At the PBE+D3 level, a 2D sheet of Sb2SeTe2 (two layers, parallel, Se over Sb) (remark: doubtful) shows an E_vac − E_CBM of 3.76 eV. According to PBE+D3(BJ), ordered Hf0.5Ti0.5SeTe in P3m1 (remark: doubtful) has an electronic DOS in a window of about ±0.4 eV centered on the Fermi energy of 0.358 states/eV per atom. According to PET-OMat-S (machine-learned potential), Ba2Sr2TeSe3 in P4/mmm (1 + 1 superlattice) has an arithmetic mean of the Voigt and Reuss shear moduli of 21.90 GPa, an E_VRH of 54.49 GPa, a maximum zone-centre phonon frequency ω_max of the modelled cell of 143.7 cm^-1, a Hill-averaged Poisson ratio of 0.244, a longitudinal sound velocity vl (polycrystalline) of 3.728 km s⁻¹ and an isotropic aggregate VS of 2.170 km s⁻¹. According to PBE+D3(BJ), a 2D sheet of Sb2Se2SnTe2 has a cell length a of 4.168 Å, a nearest-neighbor distance averaged over all atoms of 2.923 Å and a vertical height h between the lowest and highest atoms of 10.61 Å.